Relaxed structures from a DFT study of S on Ge's site next to interstitial F in Ge (Fd-3m)

They can include metastable forms and reference structures, such as a clean host or a free molecule. Learned potentials proposed many of the starting structures, and made any amorphous part.

A periodic cell (FGe255S, charge -1), relaxed in HSE06:
257
Lattice="-11.372 11.372 11.372 11.372 -11.372 11.372 11.372 11.372 -11.372" pbc="T T T"
Ge 8.537 8.533 -8.525
Ge 7.216 12.812 -7.171
Ge 7.106 7.119 -7.102
Ge 9.98 9.946 -7.112
Ge 8.529 5.687 -5.684
Ge 5.704 8.542 -5.657
Ge 11.391 8.52 -5.686
Ge 8.558 11.36 -5.697
Ge 5.847 14.21 -5.698
S 5.183 12.201 -4.856
Ge 7.107 4.265 -4.266
Ge 4.269 7.102 -4.269
Ge 9.996 7.069 -4.27
Ge 15.635 7.105 -4.263
Ge 4.264 18.463 -4.258
Ge 7.216 9.886 -4.245
Ge 3.174 14.103 -2.957
Ge 5.689 5.685 -2.842
Ge 11.398 5.66 -2.841
Ge 17.055 5.684 -2.84
Ge 8.6 8.464 -2.831
Ge 5.848 11.359 -2.847
Ge 5.647 17.065 -2.772
Ge 4.227 10.026 -1.487
Ge 1.511 12.903 -1.512
Ge 12.792 1.421 -1.42
Ge 18.479 1.42 -1.421
Ge 4.262 4.268 -1.422
Ge 9.949 4.264 -1.423
Ge 15.634 4.264 -1.418
Ge 7.113 7.106 -1.422
Ge 12.795 7.106 -1.416
Ge 9.956 9.948 -1.414
Ge 7.113 12.873 -1.391
Ge 4.163 15.697 -1.361
Ge 5.671 8.575 -0.06
Ge 19.901 0.002 0.001
Ge 0.026 2.845 -0.026
Ge 5.683 2.846 -0.002
Ge 11.365 2.841 0.001
Ge 17.061 2.844 -0.001
Ge 2.838 5.693 -0.006
Ge 8.526 5.684 0.006
Ge 14.21 5.68 0.007
Ge 11.376 8.531 0.01
Ge 2.808 11.423 -0.031
Ge 8.516 11.38 -0.008
Ge 5.647 14.286 0.007
Ge 2.833 17.128 0.07
Ge 7.089 -1.417 1.415
Ge 18.478 -1.416 1.433
Ge -1.377 1.416 1.384
Ge 4.263 1.423 1.419
Ge 9.879 1.428 1.365
Ge 15.641 1.417 1.417
Ge 1.423 4.269 1.42
Ge 7.105 4.265 1.426
Ge 12.789 4.262 1.431
Ge -1.42 7.111 1.418
Ge 4.265 7.137 1.389
Ge 9.952 7.104 1.425
Ge 1.427 9.968 1.403
Ge 7.094 9.956 1.407
Ge 4.264 12.8 1.405
Ge 9.948 12.791 1.419
Ge 1.408 15.641 1.415
Ge -1.422 18.48 1.422
Ge 15.637 7.074 1.451
Ge 11.263 -0.031 2.741
Ge 0.019 0 2.834
Ge 5.682 0.008 2.848
Ge 2.846 2.849 2.841
Ge 14.202 2.813 2.839
Ge -2.772 2.855 2.778
Ge 0.004 5.696 2.845
Ge 5.681 5.707 2.824
Ge 2.844 8.544 2.826
Ge 8.521 8.532 2.831
Ge -0.007 11.371 2.833
Ge 5.679 11.38 2.833
Ge 11.369 11.368 2.84
Ge -2.84 14.214 2.839
Ge 2.834 14.214 2.831
Ge -0.003 17.055 2.846
Ge 5.676 17.061 2.847
Ge 2.848 -2.809 2.877
Ge 14.222 -2.813 2.873
Ge 17.076 0.029 2.857
Ge 8.527 2.852 2.853
Ge 17.042 5.626 2.889
Ge 11.367 5.683 2.856
Ge 14.216 8.513 2.858
Ge 12.63 1.419 4.115
Ge 9.909 -1.438 4.248
Ge 7.089 -4.271 4.269
Ge 4.264 -1.395 4.291
Ge 15.658 -1.368 4.318
Ge 1.427 1.427 4.264
Ge 7.106 1.426 4.268
Ge 15.599 4.198 4.341
Ge -1.416 4.272 4.262
Ge 4.268 4.277 4.255
Ge 9.959 4.26 4.288
Ge 1.431 7.119 4.256
Ge 7.105 7.112 4.26
Ge 12.799 7.089 4.282
Ge -1.425 9.946 4.259
Ge 9.947 9.945 4.261
Ge 4.264 9.956 4.257
Ge -4.262 12.795 4.26
Ge 1.416 12.791 4.256
Ge 7.106 12.788 4.261
Ge -1.427 15.638 4.266
Ge 4.257 15.626 4.259
Ge 1.43 18.475 4.262
Ge 13.823 -0.183 5.503
Ge 11.263 -2.945 5.655
Ge 5.682 -2.838 5.694
Ge 2.844 0.021 5.707
Ge 8.525 0.004 5.69
Ge 0.005 2.848 5.683
Ge 5.687 2.854 5.687
Ge 11.402 2.857 5.709
Ge -2.856 5.678 5.695
Ge 2.846 5.693 5.682
Ge 8.527 5.693 5.685
Ge 14.179 5.655 5.737
Ge -5.693 8.519 5.694
Ge -0.003 8.526 5.682
Ge 5.684 8.534 5.681
Ge 11.365 8.519 5.685
Ge -2.844 11.369 5.683
Ge 2.832 11.366 5.68
Ge 8.528 11.369 5.684
Ge -0.001 14.212 5.683
Ge 5.668 14.195 5.68
Ge 2.848 17.051 5.685
F 13.793 1.102 6.788
Ge 12.791 -7.106 7.108
Ge 9.879 -4.321 7.114
Ge 12.63 -1.571 7.105
Ge 1.427 -1.422 7.113
Ge 7.106 -1.419 7.112
Ge -1.408 1.417 7.103
Ge 4.268 1.437 7.123
Ge 9.968 1.414 7.1
Ge 1.427 4.268 7.105
Ge 7.114 4.266 7.112
Ge -1.424 7.105 7.105
Ge 4.269 7.11 7.107
Ge 9.957 7.096 7.119
Ge -4.266 9.947 7.102
Ge 1.417 9.946 7.107
Ge 7.109 9.946 7.109
Ge 12.788 9.942 7.105
Ge -1.422 12.792 7.104
Ge 4.257 12.775 7.106
Ge 9.95 12.79 7.106
Ge 1.437 15.618 7.105
Ge 7.078 15.608 7.11
Ge 12.881 4.175 7.217
Ge -4.26 4.295 7.187
Ge 11.365 -5.685 8.527
Ge 2.846 -2.845 8.535
Ge 8.527 -2.833 8.538
Ge 14.202 -2.847 8.5
Ge 0.005 -0.003 8.534
Ge 5.687 0.001 8.54
Ge 11.402 0.023 8.543
Ge 8.544 2.839 8.525
Ge -2.807 2.852 8.539
Ge 2.845 2.855 8.541
Ge 0.006 5.689 8.525
Ge 5.69 5.689 8.532
Ge 11.394 5.655 8.512
Ge -2.842 8.531 8.529
Ge 2.846 8.53 8.528
Ge 8.531 8.525 8.528
Ge 14.206 8.517 8.528
Ge -5.704 11.366 8.509
Ge 0 11.373 8.528
Ge 5.688 11.367 8.529
Ge 11.371 11.369 8.527
Ge -2.845 14.213 8.525
Ge 2.852 14.204 8.531
Ge 8.527 14.211 8.527
Ge 12.789 -4.255 9.948
Ge 9.959 -1.398 9.946
Ge 1.424 7.108 9.946
Ge -7.115 9.945 9.941
Ge -1.425 9.954 9.946
Ge -4.294 12.795 9.922
Ge 9.949 -7.109 9.951
Ge 7.105 -4.26 9.951
Ge 4.268 -1.431 9.963
Ge 1.427 1.419 9.954
Ge 7.114 1.426 9.952
Ge -1.404 4.275 9.961
Ge 4.267 4.275 9.961
Ge 9.961 4.265 9.951
Ge -4.264 7.119 9.956
Ge 7.108 7.111 9.958
Ge 12.78 7.101 9.956
Ge 4.265 9.95 9.953
Ge 9.945 9.952 9.952
Ge 11.395 2.826 11.341
Ge -2.888 11.369 11.334
Ge 8.526 -5.681 11.371
Ge 5.681 -2.863 11.393
Ge 11.367 -2.831 11.369
Ge 2.846 -0.004 11.379
Ge 8.527 -0.001 11.379
Ge 0.006 2.839 11.375
Ge 5.69 2.846 11.375
Ge -2.847 5.688 11.374
Ge 2.842 5.695 11.381
Ge 8.533 5.683 11.369
Ge -5.696 8.533 11.375
Ge -0.004 8.522 11.364
Ge 5.685 8.532 11.381
Ge 11.369 8.532 11.369
Ge -8.525 11.371 11.365
Ge 2.839 11.368 11.373
Ge 7.113 -7.109 12.793
Ge 1.431 -1.43 12.804
Ge 7.105 -1.426 12.798
Ge 4.269 1.42 12.796
Ge 9.957 1.432 12.782
Ge -4.264 4.27 12.805
Ge 1.424 4.26 12.794
Ge 7.108 4.271 12.797
Ge -1.426 7.106 12.792
Ge 4.255 7.122 12.809
Ge -7.113 7.153 12.839
Ge -9.942 9.948 12.789
Ge 1.413 9.939 12.784
Ge 8.52 -2.855 14.218
Ge 5.684 -0.005 14.22
Ge -2.842 2.843 14.217
Ge 2.846 2.842 14.216
Ge -0.004 5.678 14.208
Ge 5.685 5.695 14.218
Ge -2.872 8.517 14.203
Ge 7.094 -4.279 15.642
Ge 4.264 -1.429 15.642
Ge 1.417 1.421 15.632
Ge -1.425 4.26 15.64
Ge 4.265 4.267 15.636
Ge 1.413 7.098 15.625
Ge 2.832 -0.006 17.052
Ge 0 2.842 17.059
Ge 5.688 2.843 17.053
Ge -2.888 5.647 17.055
Ge 2.839 5.687 17.054
Ge 4.257 1.42 18.461
Ge 2.852 2.845 19.89
Ge 1.436 1.419 21.304

A periodic cell (FGe255S, charge +1), relaxed in r2SCAN:
257
Lattice="-11.3521 11.3521 11.3521 11.3521 -11.3521 11.3521 11.3521 11.3521 -11.3521" pbc="T T T"
Ge 7.101 7.085 -7.086
Ge 12.772 7.097 -7.097
Ge 9.937 9.929 -7.091
Ge 7.119 12.773 -7.068
Ge 11.356 8.511 -5.672
Ge 8.531 11.344 -5.657
Ge 5.669 14.184 -5.667
Ge 5.691 8.487 -5.648
Ge 7.096 4.256 -4.255
Ge 9.936 7.093 -4.255
Ge 7.09 15.605 -4.255
Ge 12.787 4.269 -4.246
Ge 4.26 7.08 -4.242
Ge 7.101 9.925 -4.246
Ge 4.25 12.765 -4.241
Ge 2.843 2.837 -2.837
Ge 8.512 2.836 -2.838
Ge 5.678 5.666 -2.827
Ge 11.351 5.671 -2.833
Ge 2.842 8.512 -2.835
Ge 8.523 8.511 -2.829
Ge 5.682 11.35 -2.833
Ge 2.836 14.197 -2.833
Ge 8.513 14.188 -2.836
Ge 5.673 17.028 -2.836
Ge 15.631 4.298 -1.459
Ge 4.26 4.25 -1.411
Ge 9.93 4.253 -1.414
Ge 1.427 7.096 -1.415
Ge 7.096 7.094 -1.417
Ge 12.787 7.084 -1.431
Ge 4.259 9.932 -1.419
Ge 9.946 9.925 -1.415
Ge 1.417 12.774 -1.419
Ge 7.099 12.767 -1.416
Ge 4.252 15.614 -1.416
S 17.108 2.918 -0.08
Ge 2.843 0 0.003
Ge 19.864 0.015 0.028
Ge 0.015 2.841 -0.003
Ge 5.678 2.833 0.005
Ge 11.343 2.831 0.007
Ge 2.843 5.675 0.001
Ge 8.512 5.676 0.002
Ge 14.204 5.675 0.028
Ge 5.677 8.514 0
Ge 11.365 8.503 0.008
Ge 2.835 11.35 -0.004
Ge 8.521 11.347 0.002
Ge -0.001 14.192 0
Ge 5.67 14.185 -0.002
Ge 2.832 17.036 0.002
Ge 1.423 -1.419 1.42
Ge -1.393 1.419 1.42
Ge 4.26 1.415 1.423
Ge 9.917 1.413 1.425
Ge 1.428 4.258 1.421
Ge 7.092 4.262 1.424
Ge 12.743 4.282 1.418
Ge -1.414 7.101 1.426
Ge 4.259 7.097 1.419
Ge 9.922 7.103 1.421
Ge 1.418 9.933 1.419
Ge 7.093 9.936 1.417
Ge -1.418 12.774 1.419
Ge 4.252 12.767 1.416
Ge 1.421 15.608 1.417
Ge 7.087 15.602 1.416
Ge -1.412 18.437 1.421
Ge 15.337 1.147 1.691
Ge 2.841 -2.839 2.839
Ge 0.01 -0.008 2.846
Ge 5.68 -0.002 2.841
Ge 11.33 -0.003 2.841
F 14.255 0.066 2.773
Ge 2.843 2.835 2.839
Ge 8.509 2.845 2.84
Ge 19.864 2.811 2.823
Ge 0.006 5.677 2.834
Ge 5.674 5.684 2.843
Ge 11.332 5.694 2.846
Ge 17 5.675 2.823
Ge 2.837 8.514 2.835
Ge 8.507 8.522 2.84
Ge -0.001 11.352 2.835
Ge 5.673 11.352 2.833
Ge -2.831 14.189 2.843
Ge 2.837 14.187 2.833
Ge 8.513 14.189 2.832
Ge 0.007 17.022 2.84
Ge 5.674 17.027 2.832
Ge -2.821 19.847 2.846
Ge 17.123 -0.056 2.894
Ge 14.133 2.934 2.894
Ge -1.431 4.269 4.241
Ge 7.096 12.769 4.248
Ge 4.255 15.61 4.248
Ge 15.622 -1.456 4.294
Ge 4.257 -1.419 4.258
Ge 9.919 -1.419 4.258
Ge 1.423 1.419 4.257
Ge 7.094 1.422 4.258
Ge 12.733 1.433 4.294
Ge 4.259 4.256 4.255
Ge 9.922 4.264 4.266
Ge 15.61 4.282 4.284
Ge 1.42 7.097 4.256
Ge 7.091 7.109 4.266
Ge 12.766 7.1 4.261
Ge -1.418 9.935 4.256
Ge 4.256 9.933 4.253
Ge 9.934 9.934 4.255
Ge 1.419 12.771 4.253
Ge -1.406 15.606 4.266
Ge 14.194 -5.678 5.679
Ge 5.682 -2.837 5.675
Ge 11.359 -2.83 5.669
Ge 2.841 0 5.677
Ge 8.511 0.004 5.679
Ge 14.187 -0.003 5.698
Ge -0.012 2.831 5.663
Ge 5.676 2.84 5.676
Ge 11.324 2.854 5.704
Ge -2.844 5.671 5.677
Ge 2.836 5.67 5.668
Ge 8.505 5.686 5.679
Ge 14.181 5.694 5.695
Ge -0.004 8.511 5.672
Ge 5.668 8.528 5.688
Ge 11.348 8.519 5.68
Ge 2.829 11.344 5.665
Ge -2.845 11.351 5.668
Ge 8.514 11.357 5.67
Ge -5.675 14.191 5.676
Ge 0.013 14.183 5.688
Ge 5.678 14.193 5.66
Ge -2.829 17.02 5.679
Ge 2.842 17.029 5.67
Ge 4.25 -4.251 7.09
Ge 9.941 -4.248 7.087
Ge 1.419 -1.417 7.094
Ge 7.091 -1.41 7.094
Ge 12.77 -1.419 7.108
Ge -1.412 1.417 7.105
Ge 4.256 1.421 7.093
Ge 9.917 1.423 7.111
Ge 1.41 4.253 7.082
Ge 7.093 4.259 7.097
Ge 12.762 4.264 7.106
Ge -7.097 7.103 7.105
Ge -1.422 7.093 7.092
Ge 4.255 7.085 7.088
Ge 9.93 7.098 7.097
Ge -4.261 9.925 7.082
Ge 1.414 9.929 7.091
Ge 7.107 9.95 7.106
Ge -7.094 12.771 7.093
Ge -1.43 12.77 7.088
Ge 4.256 12.771 7.068
Ge 8.54 -8.469 8.488
Ge 11.369 -5.662 8.501
Ge 5.72 -5.649 8.488
Ge 2.842 -2.832 8.514
Ge 8.527 -2.82 8.501
Ge 0.007 -0.002 8.521
Ge 5.674 0.006 8.515
Ge 11.349 0.004 8.517
Ge 2.832 2.837 8.507
Ge 8.503 2.841 8.525
Ge -0.004 5.667 8.505
Ge 5.673 5.675 8.514
Ge 11.349 5.686 8.523
Ge -8.516 8.522 8.521
Ge -2.847 8.511 8.505
Ge 2.829 8.495 8.497
Ge 8.508 8.514 8.519
Ge -5.678 11.347 8.507
Ge -0.02 11.344 8.497
Ge 5.648 11.367 8.516
Ge 2.852 14.163 8.515
Ge 9.965 -7.085 9.923
Ge 7.105 -4.224 9.923
Ge 4.255 -1.409 9.932
Ge 9.933 -1.41 9.937
Ge 1.421 1.422 9.934
Ge 7.087 1.423 9.941
Ge -1.421 4.256 9.932
Ge 4.252 4.255 9.928
Ge 9.931 4.259 9.935
Ge -4.259 7.094 9.932
Ge 1.41 7.085 9.927
Ge 7.09 7.093 9.938
Ge 12.762 7.109 9.937
Ge -7.093 9.936 9.934
Ge -1.43 9.925 9.927
Ge 4.258 9.906 9.909
Ge 9.921 9.95 9.921
Ge -9.924 12.769 9.932
Ge -4.26 12.767 9.928
Ge 1.391 12.773 9.909
Ge 7.135 12.794 9.893
Ge 8.54 -5.649 11.307
Ge 5.678 -2.822 11.35
Ge 11.353 -2.837 11.346
Ge -2.849 5.666 11.35
Ge 2.836 5.671 11.346
Ge -0.028 8.487 11.337
Ge 2.781 11.296 11.257
Ge -2.844 11.35 11.346
Ge 2.837 0.005 11.355
Ge 8.513 0.006 11.353
Ge -0.001 2.839 11.351
Ge 5.67 2.841 11.357
Ge 8.513 5.675 11.355
Ge -5.676 8.514 11.351
Ge 5.669 8.505 11.359
Ge 11.34 8.528 11.36
Ge 7.135 -7.054 12.749
Ge 4.256 -4.23 12.772
Ge 1.419 -1.415 12.772
Ge 7.096 -1.409 12.773
Ge -1.418 1.419 12.769
Ge 4.252 1.423 12.775
Ge 1.417 4.257 12.769
Ge 7.099 4.255 12.776
Ge -7.096 7.097 12.769
Ge -1.435 7.08 12.768
Ge 4.25 7.079 12.778
Ge -4.258 9.932 12.769
Ge 1.381 9.896 12.758
Ge 7.119 9.906 12.77
Ge 2.829 -2.827 14.199
Ge 8.514 -2.832 14.186
Ge -0.001 0.004 14.191
Ge 5.673 0.005 14.191
Ge 2.835 2.843 14.193
Ge -0.003 5.674 14.186
Ge 5.682 5.671 14.192
Ge -2.841 8.512 14.186
Ge 2.835 8.493 14.193
Ge 7.107 -4.268 15.593
Ge 4.256 -1.415 15.609
Ge 1.418 1.42 15.61
Ge 7.093 1.422 15.607
Ge -1.419 4.254 15.601
Ge 4.259 4.257 15.611
Ge -4.261 7.096 15.601
Ge 1.418 7.082 15.61
Ge 5.668 -2.849 17.015
Ge 2.837 0.004 17.029
Ge 0.001 2.844 17.027
Ge -2.825 5.69 17.01
Ge 1.42 -1.418 18.446
Ge -1.414 1.412 18.442
Ge -4.248 4.267 18.414
Ge 1.427 4.254 18.446
Ge 0.006 0.005 19.866

A periodic cell (FGe255S, charge -1), relaxed in r2SCAN:
257
Lattice="-11.3521 11.3521 11.3521 11.3521 -11.3521 11.3521 11.3521 11.3521 -11.3521" pbc="T T T"
Ge 8.524 8.517 -8.511
Ge 7.206 12.787 -7.162
Ge 7.096 7.105 -7.09
Ge 9.964 9.927 -7.101
Ge 8.516 5.676 -5.674
Ge 11.373 8.505 -5.676
Ge 8.547 11.34 -5.688
Ge 5.844 14.187 -5.694
Ge 5.695 8.527 -5.65
S 5.123 12.206 -4.822
Ge 7.096 4.257 -4.258
Ge 4.264 7.09 -4.261
Ge 9.979 7.058 -4.262
Ge 15.609 7.093 -4.255
Ge 4.257 18.432 -4.25
Ge 7.205 9.866 -4.241
Ge 3.138 14.092 -2.936
Ge 5.681 5.675 -2.836
Ge 11.379 5.651 -2.835
Ge 17.027 5.674 -2.835
Ge 8.587 8.45 -2.825
Ge 5.844 11.334 -2.841
Ge 5.642 17.037 -2.77
Ge 4.223 10.008 -1.483
Ge 1.5 12.873 -1.501
Ge 12.77 1.42 -1.417
Ge 18.448 1.418 -1.419
Ge 4.255 4.261 -1.419
Ge 9.933 4.257 -1.42
Ge 15.608 4.257 -1.415
Ge 7.102 7.094 -1.419
Ge 12.774 7.094 -1.414
Ge 9.941 9.931 -1.41
Ge 7.103 12.848 -1.388
Ge 4.168 15.668 -1.36
Ge 5.663 8.559 -0.058
Ge 14.188 -0.003 0.001
Ge 19.868 0.002 0.001
Ge 0.027 2.841 -0.025
Ge 5.674 2.841 -0.001
Ge 11.346 2.836 0.002
Ge 17.033 2.839 -0.001
Ge 2.834 5.684 -0.005
Ge 8.512 5.675 0.006
Ge 14.187 5.671 0.008
Ge 11.358 8.516 0.011
Ge 2.806 11.401 -0.029
Ge 8.505 11.36 -0.006
Ge 5.642 14.258 0.01
Ge 2.831 17.094 0.066
Ge 7.078 -1.415 1.414
Ge 18.448 -1.414 1.43
Ge -1.373 1.414 1.382
Ge 4.257 1.421 1.417
Ge 9.863 1.426 1.364
Ge 15.616 1.415 1.414
Ge 1.422 4.262 1.419
Ge 7.093 4.259 1.424
Ge 12.768 4.256 1.428
Ge -1.416 7.099 1.417
Ge 4.258 7.125 1.388
Ge 9.936 7.092 1.423
Ge 15.61 7.063 1.449
Ge 7.083 9.939 1.405
Ge 1.425 9.951 1.402
Ge 4.257 12.778 1.405
Ge 1.408 15.614 1.413
Ge -1.417 18.446 1.419
Ge 11.247 -0.03 2.737
Ge 0.021 0 2.829
Ge 5.674 0.009 2.844
Ge 2.843 2.844 2.837
Ge 8.513 2.848 2.848
Ge 14.181 2.81 2.833
Ge -2.765 2.851 2.775
Ge 0.006 5.687 2.84
Ge 5.672 5.698 2.82
Ge 2.84 8.53 2.823
Ge 8.507 8.517 2.827
Ge 11.351 11.348 2.836
Ge -0.007 11.352 2.83
Ge 5.671 11.36 2.829
Ge -2.836 14.19 2.837
Ge 2.83 14.19 2.827
Ge 0 17.025 2.841
Ge 5.667 17.032 2.843
Ge 2.845 -2.805 2.872
Ge 14.196 -2.808 2.869
Ge 17.047 0.026 2.851
Ge 17.015 5.618 2.883
Ge 11.349 5.673 2.851
Ge 14.192 8.498 2.854
Ge 12.613 1.417 4.108
Ge 9.894 -1.435 4.241
Ge 4.261 4.27 4.249
Ge 1.43 7.107 4.25
Ge 1.414 12.769 4.25
Ge 7.078 -4.262 4.262
Ge 4.257 -1.392 4.285
Ge 15.629 -1.366 4.31
Ge 1.426 1.424 4.258
Ge 7.095 1.424 4.261
Ge 15.575 4.192 4.332
Ge -1.411 4.265 4.255
Ge 9.941 4.255 4.281
Ge 7.093 7.101 4.254
Ge 12.777 7.078 4.275
Ge -1.421 9.93 4.253
Ge 4.257 9.939 4.251
Ge 9.931 9.929 4.254
Ge -4.255 12.773 4.255
Ge 7.095 12.766 4.254
Ge -1.422 15.611 4.259
Ge 4.251 15.6 4.252
Ge 1.43 18.443 4.255
Ge 13.804 -0.173 5.504
Ge 11.247 -2.939 5.647
Ge 14.188 -5.675 5.673
Ge 5.674 -2.832 5.685
Ge 2.841 0.022 5.698
Ge 8.512 0.004 5.68
Ge 0.007 2.844 5.674
Ge 5.679 2.85 5.678
Ge 11.381 2.852 5.696
Ge 14.158 5.647 5.725
Ge -2.847 5.67 5.685
Ge 2.843 5.683 5.673
Ge 8.512 5.685 5.676
Ge -5.681 8.505 5.684
Ge -0.001 8.512 5.673
Ge 5.675 8.52 5.672
Ge 11.346 8.505 5.676
Ge 2.828 11.347 5.671
Ge 8.514 11.349 5.675
Ge -2.838 11.35 5.674
Ge -5.674 14.19 5.673
Ge 0 14.188 5.674
Ge 5.66 14.171 5.671
Ge 2.844 17.022 5.676
F 13.709 1.119 6.796
Ge 12.77 -7.093 7.096
Ge 9.863 -4.312 7.103
Ge 12.613 -1.569 7.094
Ge 1.426 -1.419 7.101
Ge 7.095 -1.416 7.101
Ge -1.404 1.415 7.091
Ge 4.262 1.436 7.112
Ge 9.953 1.411 7.088
Ge 1.426 4.261 7.093
Ge 7.103 4.259 7.1
Ge -1.42 7.094 7.094
Ge 4.263 7.098 7.095
Ge 9.938 7.086 7.107
Ge -4.257 9.93 7.091
Ge 1.416 9.929 7.095
Ge 7.097 9.931 7.097
Ge 12.766 9.926 7.093
Ge -1.418 12.769 7.093
Ge 4.25 12.754 7.094
Ge 1.435 15.592 7.093
Ge 7.067 15.582 7.098
Ge 12.852 4.175 7.197
Ge -4.249 4.288 7.172
Ge 11.346 -5.675 8.513
Ge 2.843 -2.84 8.52
Ge 8.513 -2.828 8.524
Ge 14.181 -2.843 8.486
Ge 0.007 -0.002 8.52
Ge 5.679 0.002 8.526
Ge 11.381 0.019 8.528
Ge -2.8 2.848 8.524
Ge 8.531 2.834 8.51
Ge 2.842 2.851 8.527
Ge 11.373 5.649 8.497
Ge 0.008 5.679 8.511
Ge 5.681 5.68 8.518
Ge -2.836 8.517 8.514
Ge 2.842 8.516 8.514
Ge 8.516 8.512 8.514
Ge 14.182 8.503 8.514
Ge -5.693 11.347 8.495
Ge 5.678 11.349 8.515
Ge 11.352 11.349 8.512
Ge 0.001 11.353 8.514
Ge -8.505 14.192 8.504
Ge -2.838 14.189 8.511
Ge 2.847 14.18 8.516
Ge 8.514 14.187 8.513
Ge 9.933 -7.096 9.934
Ge 7.093 -4.252 9.935
Ge 12.768 -4.248 9.932
Ge 4.261 -1.428 9.946
Ge 9.941 -1.395 9.931
Ge 1.426 1.417 9.937
Ge 7.103 1.424 9.936
Ge -1.4 4.268 9.944
Ge 4.261 4.269 9.945
Ge 9.945 4.258 9.934
Ge -4.255 7.108 9.94
Ge 1.423 7.096 9.929
Ge 7.097 7.099 9.941
Ge 12.76 7.089 9.938
Ge -7.101 9.928 9.924
Ge -1.422 9.937 9.929
Ge 4.259 9.933 9.936
Ge 9.93 9.934 9.935
Ge -9.917 12.769 9.916
Ge -4.285 12.773 9.906
Ge 11.349 -2.825 11.35
Ge 11.373 2.821 11.325
Ge 8.519 5.673 11.349
Ge -0.003 8.507 11.344
Ge 11.352 8.517 11.35
Ge -2.882 11.35 11.315
Ge -8.508 11.351 11.346
Ge 8.513 -5.67 11.351
Ge 5.673 -2.857 11.374
Ge 2.843 -0.004 11.36
Ge 8.512 0 11.361
Ge 0.008 2.835 11.356
Ge 5.681 2.841 11.356
Ge -2.84 5.678 11.355
Ge 2.838 5.686 11.362
Ge -5.685 8.519 11.356
Ge 5.676 8.518 11.361
Ge 7.102 -7.096 12.771
Ge 1.43 -1.427 12.783
Ge 7.093 -1.422 12.777
Ge -1.42 1.418 12.77
Ge 4.263 1.418 12.774
Ge 9.938 1.43 12.763
Ge -4.255 4.264 12.784
Ge 1.423 4.253 12.772
Ge 7.097 4.264 12.775
Ge -7.1 7.139 12.815
Ge -1.423 7.094 12.77
Ge 4.249 7.111 12.787
Ge -9.923 9.931 12.768
Ge 1.411 9.923 12.761
Ge 8.507 -2.849 14.193
Ge 5.675 -0.004 14.197
Ge -2.836 2.838 14.193
Ge 2.842 2.837 14.192
Ge -0.003 5.667 14.184
Ge 5.676 5.685 14.194
Ge -2.866 8.503 14.179
Ge 7.084 -4.271 15.615
Ge 4.257 -1.426 15.615
Ge 1.416 1.419 15.605
Ge -1.422 4.253 15.613
Ge 4.259 4.26 15.61
Ge 1.411 7.085 15.599
Ge 2.828 -0.005 17.024
Ge 0.001 2.838 17.03
Ge -2.882 5.639 17.026
Ge -1.418 1.416 18.446
Ge 4.25 1.418 18.431
